Calculated properties

compound; space group; functional; computed min. direct gap [eV]
Ag2(NO3)F; P-6m2; HSE06; 1.20